DFT results

When Cd<sub>3</sub>ZnS<sub>3</sub>Se (Pmm2) is calculated with r2SCAN meta-GGA, the m<sub>e</sub>* is 0.14 m0.
When a neutral B-on-C antisite (site 1 of 3) in BeB2C2 (Pmmn) (40-atom cell, from the pure elements) is calculated with rev-vdW-DF2 (remark: doubtful: it includes the strain energy of another functional's geometry), the defect formation energy is 2.39 eV.